{"formula": "Cr1 V12", "sg": "#166", "xc": "r2SCAN", "Curie temp. [K]": 364}
{"formula": "Eu1 O5 Si1 Ti1", "sg": "#15", "xc": "r²SCAN+U", "Curie temp. [K]": 3.2, "MFA critical temperature Tc [K]": 3.7, "ΘCW [K]": 3.7, "spin wave (SW) bandwidth WSW [meV]": 0.41, "magnon stiffness [meV Å²]": 1.7, "exchange stiffness coefficient [pJ/m]": 0.05}
{"formula": "Ba2 O12 Pt3 Sb1", "sg": "#166", "xc": "r2SCAN", "Curie temp. [K]": 132, "magnon stiffness [meV Å²]": 175, "exchange stiffness coefficient [pJ/m]": 0.83}
{"formula": "Ag1 Br9 Mn2 Rb3", "sg": "#164", "xc": "r2SCAN", "Curie temp. [K]": 328, "MFA critical temperature Tc [K]": 409, "ΘCW [K]": 409, "spin wave (SW) bandwidth WSW [meV]": 69, "magnon stiffness [meV Å²]": 384, "exchange stiffness coefficient [pJ/m]": 3.1}
{"formula": "Bi1 Mn2 O6 Sr1", "sg": "#107", "xc": "r2SCAN", "Curie temp. [K]": 418, "MFA critical temperature Tc [K]": 505, "ΘCW [K]": 505, "spin wave (SW) bandwidth WSW [meV]": 123, "magnon stiffness [meV Å²]": 384, "exchange stiffness coefficient [pJ/m]": 9.2}
{"formula": "Eu1 I6 K2 Li1", "sg": "#225", "xc": "r²SCAN+U", "Curie temp. [K]": 9.3, "MFA critical temperature Tc [K]": 12, "ΘCW [K]": 12, "spin wave (SW) bandwidth WSW [meV]": 1.9}
{"formula": "TaNi4Ir", "sg": "F-43m", "xc": "r2SCAN", "Curie temp. [K]": 157}
{"formula": "NiRh4Cu", "sg": "P4/mmm", "xc": "r2SCAN", "Curie temp. [K]": 365, "magnon stiffness [meV Å²]": 322, "exchange stiffness coefficient [pJ/m]": 4.7}
{"formula": "Co5 Sc12 Te1", "sg": "#71", "xc": "r2SCAN", "Curie temp. [K]": 95, "MFA critical temperature Tc [K]": 134, "ΘCW [K]": 99, "spin wave (SW) bandwidth WSW [meV]": 159, "magnon stiffness [meV Å²]": 724, "exchange stiffness coefficient [pJ/m]": 0.63}
{"formula": "Pd5 Pt6 V1", "sg": "#71", "xc": "r2SCAN", "Curie temp. [K]": 37, "MFA critical temperature Tc [K]": 41, "ΘCW [K]": 41, "spin wave (SW) bandwidth WSW [meV]": 48}
{"formula": "Mg1 Ru2 Sn1", "sg": "#225", "xc": "r2SCAN", "Curie temp. [K]": 53, "MFA critical temperature Tc [K]": 69, "ΘCW [K]": 69}
{"formula": "Ga1 Mn1 Ti2", "sg": "#123", "xc": "r2SCAN", "Curie temp. [K]": 1020, "MFA critical temperature Tc [K]": 1260, "ΘCW [K]": 1260, "spin wave (SW) bandwidth WSW [meV]": 280}
{"formula": "Mn1 Nb6 Sn1", "sg": "#200", "xc": "r2SCAN", "Curie temp. [K]": 579, "MFA critical temperature Tc [K]": 681, "ΘCW [K]": 681, "spin wave (SW) bandwidth WSW [meV]": 160}
{"formula": "Sn2 Ta3 Ti3", "sg": "#25", "xc": "r2SCAN", "Curie temp. [K]": 218, "MFA critical temperature Tc [K]": 364, "ΘCW [K]": 362}
{"formula": "Ge1 Sc6 Sn2", "sg": "#189", "xc": "r2SCAN", "Curie temp. [K]": 688, "magnon stiffness [meV Å²]": 590, "exchange stiffness coefficient [pJ/m]": 6.8}
{"formula": "Cr1 Zn1 Zr2", "sg": "#123", "xc": "r2SCAN", "Curie temp. [K]": 407, "MFA critical temperature Tc [K]": 652, "ΘCW [K]": 652, "spin wave (SW) bandwidth WSW [meV]": 365}
{"formula": "Nb1 V1 Zn4", "sg": "#216", "xc": "r2SCAN", "Curie temp. [K]": 185, "MFA critical temperature Tc [K]": 213, "ΘCW [K]": 213, "spin wave (SW) bandwidth WSW [meV]": 114}
{"formula": "EuWO4", "sg": "I41/a", "xc": "r²SCAN+U", "Curie temp. [K]": 2.5, "MFA critical temperature Tc [K]": 3.3, "ΘCW [K]": 3.3, "spin wave (SW) bandwidth WSW [meV]": 0.39, "magnon stiffness [meV Å²]": 0.96, "exchange stiffness coefficient [pJ/m]": 0.03}
{"formula": "Eu5(BO3)3Cl", "sg": "C2221", "xc": "r²SCAN+U", "Curie temp. [K]": 12, "MFA critical temperature Tc [K]": 17, "ΘCW [K]": 17, "spin wave (SW) bandwidth WSW [meV]": 2.0, "magnon stiffness [meV Å²]": 3.0, "exchange stiffness coefficient [pJ/m]": 0.16}
{"formula": "Ce1 Ir1 O6 Sr2", "sg": "#14", "xc": "r2SCAN", "Curie temp. [K]": 59, "MFA critical temperature Tc [K]": 80, "ΘCW [K]": 80, "magnon stiffness [meV Å²]": 190, "exchange stiffness coefficient [pJ/m]": 0.54}
{"formula": "Au5 Hf1 Sc4", "sg": "#123", "xc": "r2SCAN", "Curie temp. [K]": 107}
{"formula": "Ir1 Mg1 O6 Sr1", "sg": "#149", "xc": "r2SCAN", "Curie temp. [K]": 81, "MFA critical temperature Tc [K]": 192, "spin wave (SW) bandwidth WSW [meV]": 210, "magnon stiffness [meV Å²]": 134, "exchange stiffness coefficient [pJ/m]": 0.43}